Relaxed structures from a DFT study of Zn on Ga's site at the Sb core of the 90° Shockley partial in GaSb (F-43m)

They can include metastable forms and reference structures, such as a clean host or a free molecule. Learned potentials proposed many of the starting structures, and made any amorphous part.

The defect in the dipole's cell (Ga287Sb288Zn, charge -1), relaxed in r2SCAN:
576
Lattice="21.2393 -21.3152 0.0118 23.7565 21.3152 -0.032 0 0 17.3492" pbc="T T T"
Sb 22.122 -18.203 0.015
Ga 24.601 -17.309 0.007
Sb 24.491 -14.659 0.008
Sb 16.98 -14.633 0.013
Ga 19.494 -13.741 0.022
Sb 11.879 -11.096 0.019
Sb 19.454 -11.081 0.022
Sb 26.926 -11.078 -0.001
Ga 21.982 -10.227 0.026
Sb 21.981 -7.558 0.02
Sb 29.423 -7.568 -0.003
Ga 16.995 -6.654 0.01
Ga 24.486 -6.668 0.012
Ga 31.912 -6.705 0.016
Ga 9.306 -6.622 0.018
Sb 31.962 -4.054 0.015
Sb 9.215 -3.957 0.019
Sb 24.607 -4.003 0.005
Ga 4.148 -3.1 0.018
Ga 19.658 -3.106 0
Ga 27.115 -3.102 -0.005
Sb 20.01 -0.457 -0.001
Ga 1.229 0.455 0.035
Sb 22.852 3.106 -0.004
Sb 38.352 3.066 0.006
Sb 15.518 3.232 -0.001
Ga 25.375 4.012 -0.004
Ga 40.85 4.024 -0.008
Ga 17.994 4.056 0.001
Sb 33.096 6.605 0.023
Sb 18.065 6.689 0.005
Sb 25.497 6.67 -0.002
Ga 28.019 7.55 0.002
Ga 35.627 7.524 -0.006
Ga 20.548 7.566 -0.003
Sb 13.124 10.181 -0.017
Sb 20.573 10.213 0.002
Sb 28.061 10.213 -0.002
Ga 15.606 11.046 0.025
Ga 23.059 11.111 -0.007
Ga 30.579 11.099 0.012
Sb 23.022 13.767 -0.01
Sb 30.556 13.768 -0.004
Ga 18.051 14.575 -0.015
Ga 25.514 14.66 -0.012
Sb 25.408 17.316 -0.019
Ga 20.401 18.186 -0.016
Sb 3.772 -0.446 0.099
Ga 8.602 0.429 0.078
Ga 33.07 3.911 0.069
Sb 15.581 13.682 0.067
Ga 34.461 -3.262 0.188
Ga 14.952 0.672 0.341
Sb 34.982 -0.683 0.694
Ga 12.662 0.66 1.338
Sb 37.621 -0.656 1.918
Sb 13.233 -3.864 2.003
Sb 11.879 3.151 2.022
Sb 30.623 -11.1 2.145
Ga 13.181 -6.554 2.096
Ga 15.865 -3.051 2.143
Sb 31.1 -0.499 2.122
Sb 23.727 -0.444 2.15
Ga 26.276 0.461 2.093
Ga 42.512 0.478 2.14
Ga 7.03 4.056 2.12
Ga 14.288 4.145 2.133
Ga 9.413 7.588 2.095
Ga 24.12 18.199 2.148
Sb 18.392 -18.187 2.18
Ga 20.882 -17.277 2.183
Sb 20.761 -14.628 2.187
Sb 28.186 -14.621 2.155
Ga 15.659 -13.793 2.182
Ga 23.256 -13.724 2.161
Sb 15.649 -11.106 2.167
Sb 23.183 -11.089 2.204
Ga 33.121 -10.29 2.159
Ga 10.623 -10.163 2.193
Ga 18.181 -10.227 2.209
Ga 25.664 -10.224 2.159
Sb 33.11 -7.663 2.165
Sb 25.705 -7.564 2.18
Sb 10.638 -7.466 2.18
Sb 18.227 -7.545 2.189
Ga 20.761 -6.657 2.208
Ga 28.194 -6.682 2.162
Sb 5.456 -3.967 2.195
Sb 20.864 -3.993 2.179
Sb 28.298 -4.022 2.164
Ga 38.001 -3.27 2.167
Ga 30.79 -3.159 2.187
Ga 23.39 -3.095 2.17
Ga 7.966 -3.021 2.231
Sb 16.415 -0.434 2.243
Ga 18.906 0.447 2.201
Sb 4.595 3.102 2.17
Sb 19.148 3.103 2.172
Sb 26.634 3.108 2.152
Ga 36.933 3.861 2.167
Ga 21.643 4.002 2.169
Ga 29.204 3.969 2.16
Sb 29.293 6.644 2.162
Sb 36.884 6.569 2.155
Sb 21.761 6.658 2.166
Sb 14.351 6.755 2.168
Ga 31.839 7.506 2.205
Ga 16.845 7.561 2.174
Ga 24.258 7.564 2.166
Sb 16.853 10.193 2.188
Sb 24.302 10.224 2.165
Sb 31.867 10.201 2.178
Ga 19.328 11.089 2.17
Ga 26.807 11.118 2.165
Sb 19.289 13.735 2.169
Sb 26.787 13.781 2.161
Ga 21.762 14.639 2.16
Ga 29.296 14.684 2.167
Sb 21.652 17.291 2.15
Sb 23.774 20.857 2.159
Ga 35.583 -6.817 2.276
Ga 5.084 0.461 2.25
Sb 34.285 3.009 2.291
Sb 35.558 -4.186 2.376
Sb 7.675 -0.358 2.415
Ga 33.545 0.444 2.61
Sb 12.672 -0.382 3.87
Ga 12.085 -2.978 4.226
Sb 41.227 -0.461 4.245
Ga 29.869 0.45 4.242
Ga 38.65 0.451 4.202
Ga 10.672 4.105 4.22
Sb 10.654 6.734 4.249
Sb 22.13 -18.197 4.349
Sb 16.971 -14.655 4.342
Sb 24.471 -14.646 4.343
Ga 26.949 -13.761 4.336
Ga 19.471 -13.728 4.344
Sb 19.482 -11.087 4.341
Sb 26.893 -11.117 4.335
Ga 29.374 -10.258 4.318
Ga 14.397 -10.164 4.33
Zn 21.953 -10.216 4.338
Sb 21.993 -7.595 4.339
Sb 29.374 -7.624 4.329
Sb 14.419 -7.468 4.303
Ga 31.872 -6.853 4.333
Ga 24.457 -6.655 4.335
Sb 31.877 -4.235 4.33
Sb 24.612 -4 4.331
Ga 19.627 -3.086 4.348
Ga 27.109 -3.105 4.327
Sb 27.383 -0.451 4.303
Ga 1.249 0.467 4.328
Sb 15.437 3.098 4.276
Sb 22.867 3.106 4.333
Sb 38.317 3.094 4.319
Sb 8.206 3.226 4.323
Ga 17.922 3.984 4.334
Ga 25.392 4.008 4.324
Ga 40.84 4.007 4.307
Sb 18.034 6.638 4.34
Sb 25.513 6.673 4.327
Ga 20.522 7.533 4.333
Ga 35.629 7.508 4.336
Ga 13.125 7.598 4.335
Ga 28.036 7.564 4.326
Sb 13.117 10.221 4.34
Sb 20.559 10.186 4.333
Sb 28.087 10.237 4.327
Ga 23.043 11.095 4.334
Ga 30.61 11.145 4.337
Sb 23.01 13.751 4.33
Sb 30.621 13.834 4.328
Ga 18.05 14.597 4.347
Ga 25.5 14.645 4.326
Sb 25.385 17.3 4.318
Ga 20.408 18.204 4.314
Ga 24.605 -17.29 4.35
Sb 11.882 -11.107 4.354
Ga 16.972 -6.619 4.353
Ga 9.391 -6.5 4.358
Sb 39.215 -4.07 4.362
Sb 17.053 -3.942 4.363
Sb 9.416 -3.789 4.359
Ga 4.115 -3.113 4.351
Sb 3.757 -0.456 4.351
Sb 19.99 -0.438 4.422
Ga 15.157 0.425 4.391
Ga 22.539 0.454 4.359
Sb 30.432 3.065 4.357
Sb 33.091 6.594 4.406
Ga 15.616 11.031 4.366
Sb 15.601 13.658 4.407
Ga 34.286 -3.29 4.541
Ga 33.054 3.898 4.467
Ga 8.791 0.66 4.689
Sb 33.799 -0.696 5.065
Ga 11.074 0.647 5.692
Sb 31.148 -0.671 6.261
Sb 37.664 -0.504 6.435
Ga 42.492 0.462 6.42
Sb 11.82 3.138 6.369
Ga 9.424 7.572 6.439
Sb 18.364 -18.2 6.511
Ga 20.862 -17.292 6.515
Sb 20.748 -14.639 6.507
Sb 28.185 -14.613 6.518
Ga 15.706 -13.741 6.507
Ga 23.246 -13.737 6.527
Sb 15.673 -11.072 6.498
Sb 23.172 -11.102 6.478
Sb 30.627 -11.106 6.483
Ga 33.112 -10.255 6.519
Ga 10.624 -10.169 6.523
Ga 18.202 -10.216 6.479
Ga 25.653 -10.24 6.513
Sb 25.687 -7.582 6.496
Sb 33.105 -7.628 6.529
Sb 10.637 -7.473 6.523
Sb 18.246 -7.546 6.5
Ga 20.775 -6.656 6.476
Ga 28.175 -6.719 6.499
Ga 13.176 -6.558 6.492
Sb 28.249 -4.072 6.501
Sb 5.429 -4.002 6.509
Sb 20.878 -3.998 6.506
Sb 13.222 -3.865 6.482
Ga 30.737 -3.274 6.478
Ga 37.959 -3.169 6.51
Ga 23.403 -3.101 6.5
Ga 7.926 -3.049 6.506
Sb 23.752 -0.452 6.516
Ga 26.257 0.479 6.493
Sb 4.595 3.115 6.508
Sb 19.124 3.093 6.507
Sb 26.615 3.123 6.504
Ga 14.305 4.001 6.461
Ga 21.634 3.989 6.498
Ga 29.165 4.007 6.496
Ga 37.039 3.99 6.526
Ga 7.042 4.069 6.52
Sb 21.755 6.65 6.501
Sb 14.329 6.651 6.482
Sb 29.278 6.671 6.505
Sb 36.951 6.657 6.503
Ga 16.814 7.524 6.509
Ga 24.257 7.548 6.497
Ga 31.816 7.545 6.541
Sb 16.841 10.166 6.531
Sb 24.299 10.209 6.498
Sb 31.858 10.226 6.515
Ga 19.323 11.059 6.502
Ga 26.804 11.099 6.497
Sb 19.297 13.705 6.5
Sb 26.775 13.76 6.492
Ga 21.76 14.646 6.496
Ga 29.281 14.654 6.491
Sb 21.655 17.304 6.488
Ga 24.127 18.211 6.487
Sb 23.801 20.872 6.463
Ga 35.591 -6.804 6.58
Sb 35.564 -4.173 6.648
Ga 15.818 -3.01 6.554
Sb 7.336 -0.435 6.612
Ga 4.857 0.455 6.557
Ga 18.678 0.45 6.582
Sb 34.518 3.062 6.637
Sb 16.075 -0.349 6.738
Ga 35.235 0.489 6.945
Sb 11.073 -0.415 8.202
Ga 30.132 0.449 8.543
Sb 14.451 -7.519 8.639
Ga 11.716 -3.007 8.551
Sb 27.548 -0.459 8.595
Sb 41.386 -0.464 8.626
Ga 38.902 0.439 8.554
Sb 30.469 3.092 8.636
Ga 10.688 4.085 8.557
Sb 10.647 6.712 8.605
Ga 13.131 7.553 8.647
Sb 22.122 -18.203 8.684
Ga 24.601 -17.309 8.688
Sb 24.491 -14.659 8.683
Sb 16.98 -14.633 8.682
Ga 19.494 -13.741 8.678
Ga 26.955 -13.72 8.678
Sb 11.879 -11.096 8.698
Sb 19.454 -11.081 8.672
Sb 26.925 -11.079 8.673
Ga 14.405 -10.197 8.667
Ga 21.982 -10.227 8.66
Ga 29.412 -10.214 8.656
Sb 21.981 -7.558 8.669
Sb 29.423 -7.568 8.667
Ga 16.995 -6.655 8.665
Ga 24.486 -6.668 8.668
Ga 31.912 -6.705 8.69
Ga 9.306 -6.621 8.691
Sb 31.963 -4.053 8.689
Sb 39.206 -4.1 8.654
Sb 9.215 -3.957 8.692
Sb 17.109 -3.99 8.669
Sb 24.607 -4.002 8.674
Ga 4.148 -3.1 8.692
Ga 19.658 -3.105 8.675
Ga 27.115 -3.102 8.666
Sb 20.01 -0.457 8.679
Ga 1.229 0.455 8.709
Ga 22.523 0.458 8.659
Sb 8.27 3.106 8.657
Sb 22.852 3.106 8.673
Sb 38.352 3.066 8.679
Sb 15.518 3.232 8.673
Ga 33.07 3.911 8.745
Ga 25.375 4.012 8.671
Ga 40.85 4.024 8.663
Ga 17.994 4.056 8.675
Sb 33.096 6.604 8.699
Sb 18.065 6.689 8.679
Sb 25.497 6.669 8.673
Ga 28.019 7.55 8.677
Ga 35.627 7.523 8.669
Ga 20.548 7.567 8.671
Sb 13.124 10.181 8.655
Sb 20.573 10.213 8.675
Sb 28.061 10.213 8.673
Ga 15.606 11.046 8.698
Ga 23.059 11.111 8.667
Ga 30.579 11.099 8.687
Sb 15.581 13.682 8.741
Sb 23.022 13.767 8.664
Sb 30.556 13.768 8.67
Ga 18.051 14.575 8.659
Ga 25.514 14.66 8.662
Sb 25.408 17.316 8.655
Ga 20.401 18.186 8.658
Sb 3.772 -0.446 8.773
Ga 8.602 0.429 8.752
Ga 34.462 -3.262 8.863
Ga 14.951 0.671 9.014
Sb 34.983 -0.683 9.369
Ga 12.662 0.659 10.012
Sb 37.622 -0.654 10.594
Sb 13.232 -3.863 10.677
Sb 11.88 3.151 10.696
Sb 20.756 -14.637 10.848
Sb 28.192 -14.625 10.827
Ga 23.253 -13.755 10.847
Sb 15.657 -11.106 10.844
Sb 23.202 -11.101 10.845
Sb 30.631 -11.101 10.819
Ga 33.128 -10.29 10.834
Ga 18.188 -10.214 10.846
Ga 25.692 -10.21 10.845
Sb 33.112 -7.663 10.839
Sb 25.711 -7.556 10.84
Ga 20.75 -6.667 10.843
Ga 28.204 -6.68 10.834
Ga 13.18 -6.553 10.768
Sb 28.299 -4.021 10.836
Ga 38.002 -3.269 10.842
Ga 15.864 -3.051 10.816
Ga 23.392 -3.099 10.84
Sb 31.1 -0.499 10.796
Sb 23.727 -0.447 10.825
Ga 26.276 0.458 10.767
Ga 42.513 0.477 10.814
Sb 4.599 3.096 10.844
Sb 19.147 3.105 10.848
Sb 26.633 3.106 10.827
Ga 36.936 3.862 10.841
Ga 21.642 4.003 10.844
Ga 29.203 3.968 10.835
Ga 7.034 4.052 10.795
Ga 14.289 4.145 10.806
Sb 29.293 6.643 10.837
Sb 36.887 6.571 10.83
Sb 21.761 6.659 10.841
Sb 14.352 6.755 10.841
Ga 9.418 7.586 10.771
Ga 16.845 7.562 10.848
Ga 24.258 7.564 10.841
Sb 24.301 10.224 10.84
Ga 19.329 11.089 10.844
Ga 26.806 11.118 10.839
Sb 19.289 13.735 10.843
Sb 26.786 13.781 10.835
Ga 21.762 14.639 10.835
Ga 29.296 14.683 10.842
Sb 21.652 17.291 10.824
Ga 24.12 18.198 10.822
Sb 23.774 20.856 10.833
Sb 18.392 -18.188 10.852
Ga 20.884 -17.287 10.855
Ga 15.664 -13.793 10.852
Ga 10.622 -10.163 10.869
Sb 10.637 -7.466 10.855
Sb 18.217 -7.539 10.858
Sb 5.456 -3.968 10.869
Sb 20.866 -4 10.856
Ga 30.792 -3.158 10.861
Ga 7.966 -3.023 10.905
Sb 16.415 -0.433 10.917
Ga 18.905 0.449 10.878
Ga 5.086 0.455 10.925
Ga 31.838 7.506 10.881
Sb 16.854 10.194 10.862
Sb 31.866 10.201 10.854
Ga 35.585 -6.816 10.951
Sb 34.287 3.01 10.967
Sb 35.559 -4.185 11.05
Sb 7.677 -0.36 11.089
Ga 33.545 0.445 11.285
Sb 12.672 -0.382 12.545
Ga 12.084 -2.978 12.9
Sb 41.228 -0.461 12.92
Ga 29.868 0.447 12.916
Ga 38.653 0.455 12.876
Ga 10.676 4.103 12.895
Sb 10.659 6.732 12.923
Sb 22.131 -18.201 13.024
Ga 24.609 -17.305 13.025
Sb 24.484 -14.658 13.017
Sb 16.975 -14.648 13.017
Ga 19.491 -13.759 13.018
Ga 26.962 -13.77 13.011
Sb 11.884 -11.106 13.029
Sb 19.451 -11.099 13.016
Sb 26.909 -11.124 13.009
Ga 29.389 -10.257 12.993
Ga 14.401 -10.162 13.004
Ga 21.964 -10.222 13.013
Sb 21.988 -7.561 13.013
Sb 29.378 -7.624 13.004
Sb 14.416 -7.467 12.977
Ga 31.877 -6.853 13.007
Ga 24.491 -6.665 13.01
Ga 16.967 -6.614 13.028
Ga 9.391 -6.5 13.033
Sb 31.878 -4.235 13.005
Sb 39.216 -4.07 13.036
Sb 24.606 -4.006 13.006
Sb 17.05 -3.94 13.038
Sb 9.415 -3.79 13.034
Ga 4.115 -3.117 13.026
Ga 19.626 -3.09 13.023
Ga 27.109 -3.112 13.002
Sb 3.757 -0.46 13.026
Sb 27.381 -0.456 12.978
Ga 1.25 0.463 13.002
Ga 22.539 0.452 13.033
Sb 15.437 3.098 12.951
Sb 22.866 3.104 13.008
Sb 30.432 3.063 13.032
Sb 38.321 3.099 12.994
Sb 8.209 3.224 12.997
Ga 17.921 3.986 13.009
Ga 25.391 4.007 12.998
Ga 40.847 4.009 12.982
Sb 18.033 6.64 13.015
Sb 25.512 6.672 13.002
Ga 20.521 7.534 13.008
Ga 35.631 7.508 13.01
Ga 13.129 7.598 13.009
Ga 28.035 7.563 13.001
Sb 13.122 10.221 13.014
Sb 20.558 10.186 13.007
Sb 28.085 10.236 13.002
Ga 15.62 11.032 13.04
Ga 23.043 11.095 13.008
Ga 30.608 11.145 13.012
Sb 23.009 13.751 13.004
Sb 30.621 13.834 13.003
Ga 18.052 14.598 13.022
Ga 25.5 14.644 13.001
Sb 25.385 17.298 12.993
Ga 20.409 18.203 12.989
Sb 19.99 -0.441 13.097
Ga 15.156 0.425 13.065
Ga 33.054 3.898 13.141
Sb 33.091 6.594 13.081
Sb 15.602 13.659 13.081
Ga 34.287 -3.29 13.216
Ga 8.792 0.657 13.364
Sb 33.799 -0.695 13.74
Ga 11.074 0.646 14.368
Sb 31.148 -0.671 14.936
Sb 11.82 3.136 15.045
Sb 37.665 -0.502 15.109
Ga 42.493 0.461 15.095
Ga 14.305 4.001 15.136
Ga 9.43 7.57 15.112
Sb 23.801 20.871 15.138
Sb 18.364 -18.201 15.189
Ga 20.864 -17.302 15.192
Sb 20.744 -14.647 15.195
Sb 28.191 -14.616 15.195
Ga 23.244 -13.768 15.19
Ga 15.711 -13.741 15.187
Sb 15.68 -11.071 15.17
Sb 23.19 -11.112 15.185
Sb 30.636 -11.107 15.158
Ga 33.119 -10.254 15.194
Ga 10.623 -10.169 15.196
Ga 18.209 -10.203 15.192
Ga 25.681 -10.227 15.177
Sb 25.693 -7.576 15.184
Sb 33.107 -7.628 15.204
Sb 10.637 -7.473 15.197
Sb 18.236 -7.539 15.18
Ga 20.764 -6.667 15.19
Ga 28.185 -6.717 15.176
Ga 13.176 -6.557 15.169
Sb 28.249 -4.071 15.179
Sb 5.43 -4.003 15.184
Sb 20.88 -4.005 15.177
Sb 13.22 -3.865 15.157
Ga 30.738 -3.273 15.153
Ga 37.96 -3.167 15.184
Ga 7.926 -3.051 15.182
Ga 23.405 -3.105 15.179
Ga 15.816 -3.01 15.231
Sb 23.751 -0.455 15.19
Ga 4.858 0.45 15.231
Ga 26.257 0.476 15.168
Sb 4.599 3.109 15.183
Sb 19.123 3.093 15.18
Sb 26.614 3.121 15.178
Ga 21.633 3.989 15.172
Ga 29.164 4.006 15.171
Ga 37.042 3.991 15.202
Ga 7.045 4.065 15.193
Sb 14.33 6.652 15.158
Sb 21.754 6.65 15.176
Sb 29.278 6.67 15.18
Sb 36.954 6.659 15.177
Ga 16.814 7.525 15.185
Ga 24.257 7.548 15.171
Ga 31.815 7.545 15.216
Sb 16.842 10.167 15.207
Sb 24.298 10.208 15.173
Sb 31.857 10.226 15.189
Ga 19.324 11.06 15.177
Ga 26.803 11.098 15.172
Sb 19.297 13.705 15.175
Sb 26.774 13.76 15.167
Ga 21.761 14.646 15.171
Ga 29.281 14.654 15.166
Sb 21.655 17.304 15.163
Ga 24.127 18.21 15.162
Ga 35.593 -6.803 15.254
Sb 35.565 -4.173 15.323
Sb 7.338 -0.437 15.288
Ga 18.676 0.452 15.255
Sb 34.52 3.063 15.311
Sb 16.074 -0.349 15.413
Ga 35.236 0.49 15.619
Sb 11.073 -0.415 16.877
Ga 11.716 -3.007 17.228
Ga 30.131 0.449 17.219
Ga 38.902 0.439 17.229
Ga 10.687 4.085 17.232
Ga 26.955 -13.72 17.349
Ga 14.405 -10.197 17.343
Ga 29.413 -10.214 17.324
Sb 14.451 -7.519 17.314
Sb 39.206 -4.1 17.329
Sb 17.109 -3.99 17.344
Sb 27.547 -0.459 17.27
Sb 41.386 -0.464 17.301
Ga 22.523 0.458 17.333
Sb 8.27 3.106 17.333
Sb 30.469 3.092 17.311
Sb 10.647 6.711 17.282
Ga 13.13 7.553 17.322
